Calculated properties

ZrSi2 [Cmcm, no. 63], tungsten diffusion by exchange with a vacancy, replacing Zr, paired with a vacancy on the Zr sublattice, axis lengths c < a < b
functional: DFT (r2SCAN)
remark: this method missed its lab check; an upper bound
extrinsic diffusion activation energy (fixed vacancy concentration): 4.28 eV

Ta2AlC [P63/mmc, no. 194], zinc diffusion by exchange with a vacancy, Al-site substitutional–vacancy pair, vacancy also on the Al site
functional: PBEsol on r2SCAN geometries
remark: the same calculation in r2SCAN missed its lab check
extrinsic diffusion activation energy (fixed vacancy concentration): 0.73 eV